Calculated properties

According to r2SCAN-D4//ωB97X-D3(BJ), e + CoBr(CO)₂ → CO + CoBr(CO)+ + 2e (dissociative ionization, gas phase) (remark: not checked against measurements) has an Eth (thermochemical, 0 K) of 10.31 eV.

According to ωB97M-V//ωB97X-D3(BJ), gas-phase negative ion formation via e⁻ + SiF₃(OCH₂CF₃) → SiF₂(OCH₂CF₃) + F⁻ (remark: not checked against measurements) has an Eth (thermochemical, 0 K) of 3.68 eV.

According to B2GP-PLYP-D3(BJ)//ωB97X-D3(BJ), electron-impact ion-pair formation from gas-phase InH₂(NiPr₂) yielding InH₂⁻ and rearranged NiPr₂⁺ (remark: not checked against measurements) has an Eth (thermochemical, 0 K) of 6.50 eV.

According to ωB97M-V//ωB97X-D3(BJ), gas-phase negative ion formation via e⁻ + MoOCl₄ → MoCl₄ + O⁻ (remark: not checked against measurements; unsure, as CCSD(T) disagrees) has an Eth (thermochemical, 0 K) of 2.87 eV.

According to ωB97M-V//ωB97X-D3(BJ), the gas-phase dissociative electron attachment e⁻ + SiCl2(SMe) → SiCl(SMe)⁻ + Cl (remark: not checked against measurements) has an Eth (thermochemical, 0 K) of 1.91 eV.

At the PBE0-D3(BJ)//ωB97X-D3(BJ) level, the gas-phase dissociative electron attachment e⁻ + ZnMe(hfac) → Zn(hfac)⁻ + CH3 (hfac: hexafluoroacetylacetonato) (remark: not checked against measurements) shows an Eth (thermochemical, 0 K) of 0.75 eV.

According to PBE0-D3(BJ)//ωB97X-D3(BJ), dissociative electron attachment to gas-phase InCl₂(OH₂) producing InCl₂⁻ and H₂O (remark: not checked against measurements) has an Eth (thermochemical, 0 K) of -2.62 eV.

At the r2SCAN-D4//ωB97X-D3(BJ) level, the gas-phase dissociative electron attachment e⁻ + nHexNH2 → NH2CH2CH2CH2CH2 + C2H5⁻ (parent molecule: hexylamine) (remark: not checked against measurements) shows an Eth (thermochemical, 0 K) of 3.76 eV.

At the r2SCAN-D4//ωB97X-D3(BJ) level, the gas-phase dissociative electron attachment e⁻ + Si(O)MeCl → Si(O)Me + Cl⁻ (remark: not checked against measurements) shows an Eth (thermochemical, 0 K) of 0.93 eV.

At the r2SCAN-D4//ωB97X-D3(BJ) level, the gas-phase dissociative electron attachment e⁻ + BF(OH)2 → B(OH)2 + F⁻ (remark: not checked against measurements) shows an Eth (thermochemical, 0 K) of 3.76 eV.

At the ωB97M-V//ωB97X-D3(BJ) level, the gas-phase dissociative electron attachment e⁻ + HfCl3(NH2) → HfCl3 + NH2⁻ (remark: not checked against measurements) shows an Eth (thermochemical, 0 K) of 3.99 eV.

According to PBE0-D3(BJ)//ωB97X-D3(BJ), the gas-phase dissociative ionization e⁻ + LaMe → La⁺ + CH3 + 2 e⁻ (remark: not checked against measurements; an atom's spin-orbit lowering may be too small) has an Eth (thermochemical, 0 K) of 8.12 eV.

At the PBE0-D3(BJ)//ωB97X-D3(BJ) level, the dissociative (e,2e) reaction of gas-phase MoO₂FCl leading to neutral MoO₂F and the Cl⁺ ion (remark: not checked against measurements) shows an Eth (thermochemical, 0 K) of 17.23 eV.

At the ωB97M-V//ωB97X-D3(BJ) level, the gas-phase dissociative electron attachment e⁻ + Ti(SiH3)(OMe)3 → Ti(OMe)3⁻ + SiH3 (remark: not checked against measurements) shows an Eth (thermochemical, 0 K) of 1.91 eV.

According to CCSD(T)//ωB97X-D3(BJ), the gas-phase dissociative ionization e⁻ + MoMeCl4 → MoCl4⁺ + CH3 + 2 e⁻ (remark: not checked against measurements; some of this molecule's thresholds have a large triples correction) has an Eth (thermochemical, 0 K) of 9.84 eV.

According to r2SCAN-D4//ωB97X-D3(BJ), the gas-phase dissociative ionization e⁻ + SbH2(NEtMe) → SbH2 + NEtMe⁺ (rearranged) + 2 e⁻ (remark: not checked against measurements) has an Eth (thermochemical, 0 K) of 7.13 eV.

According to r2SCAN-D4//ωB97X-D3(BJ), the gas-phase dissociative electron attachment e⁻ + InO2 → InO + O⁻ (remark: not checked against measurements) has an Eth (thermochemical, 0 K) of 1.28 eV.

At the PBE0-D3(BJ)//ωB97X-D3(BJ) level, the gas-phase dissociative electron attachment e⁻ + AlMe → Al + CH3⁻ (remark: not checked against measurements) shows an Eth (thermochemical, 0 K) of 3.01 eV.

According to B2GP-PLYP-D3(BJ)//ωB97X-D3(BJ), the gas-phase dissociative ionization e⁻ + SiH3(iBu) → SiH3⁺ + iBu + 2 e⁻ (remark: not checked against measurements) has an Eth (thermochemical, 0 K) of 11.56 eV.

At the ωB97M-V//ωB97X-D3(BJ) level, the gas-phase dissociative electron attachment e⁻ + nBuOH → nPr⁻ + CH2OH (parent molecule: 1-butanol) (remark: not checked against measurements) shows an Eth (thermochemical, 0 K) of 3.69 eV.

At the PBE0-D3(BJ)//ωB97X-D3(BJ) level, the gas-phase ion-pair formation e⁻ + AlMe2(iPr) → AlMe2⁺ + iPr⁻ + e⁻ (remark: not checked against measurements) shows an Eth (thermochemical, 0 K) of 9.46 eV.

At the CCSD(T)//ωB97X-D3(BJ) level, the gas-phase dissociative ionization e⁻ + RuCl(CO) → Ru(CO) + Cl⁺ + 2 e⁻ (remark: not checked against measurements; a ground state's spin is unsure) shows an Eth (thermochemical, 0 K) of 16.53 eV.

According to r2SCAN-D4//ωB97X-D3(BJ), the gas-phase dissociative electron attachment e⁻ + GaH2(SMe) → GaH2⁻ + SMe (remark: not checked against measurements) has an Eth (thermochemical, 0 K) of 2.36 eV.

At the CCSD(T)//ωB97X-D3(BJ) level, the gas-phase dissociative electron attachment e⁻ + Ir(NMe2) → Ir⁻ + NMe2 (remark: not checked against measurements) shows an Eth (thermochemical, 0 K) of 1.23 eV.